| Crystal | Symmetry | System | Theory | Result |
|---|---|---|---|---|
| orthorhombic Sr3SeTe2 | Immm, orthorhombic | (001) surface plane, 13.8 Å thick film | r²SCAN | VBM depth below vacuum 4.5 eV |
| Fe-Pt-Ni compound FePtNi | - | (100)-oriented film, around 8 Å in thickness, indices relative to the ordered structure's axes | HSE | density of states within about 0.2 eV of the Fermi energy 0.281 states/eV per atom; spin polarization near the Fermi level -23.79 %; maximum spin magnetic moment on a single atom 3.532 μ_B |